First-principles data

Rb2Au in P-3m1, (01-13) surface
functional: r2SCAN+rVV10
E_vac − E_F: 2.03 eV

NiPtTa in No. 59, neutral Va_Ni center
functional: DFT (r2SCAN)
change in net magnetic moment per vacancy: 0.00 μ_B

Cl₄Cs₂Ge in No. 62, (110) facet
functional: r2SCAN+rVV10
specific surface energy: 0.24 J/m2

In₅Rh₃SiTe in No. 42, (311) facet
functional: DFT-PBEsol
specific surface energy: 1.02 J/m2

Co₂CrN₃ in No. 44
functional: DFT (r2SCAN)
density ρ: 5.87 g/cm^3
decomposition energy (negative if stable): 118 meV atom⁻¹
cohesive energy of the solid: 4.73 eV atom⁻¹
density of states at the Fermi level: 0.59 per eV per atom

Nb₃O₂₂S₄V in No. 1, (001) facet
functional: HSE06, with the vacuum from r2SCAN+rVV10
ionization potential from the HSE06 hybrid functional: 10.52 eV
HSE06 electron affinity of the most stable surface: 7.64 eV

Ca2Pd6Si in R-3m
functional: DFT (r2SCAN)
formation energy: -0.78 eV atom⁻¹

BeF₄Sn in No. 146
functional: r2SCAN+rVV10
density ρ: 3.90 g/cm^3
decomposition energy (negative if stable): 39 meV atom⁻¹
cohesive energy of the solid: 4.76 eV atom⁻¹